WC run on Ga2Al2GeO8 (C2/m) finished: hole conductivity effective mass (directional harmonic mean) = 2.857 mₑ
r²SCAN+rVV10 run on carbon (Fmmm), sheet, N = 3 layers finished: mean nearest-neighbor separation = 1.417 Å, height difference Δz between the highest and lowest atoms = 6.750 Å, mean interlayer distance = 3.375 Å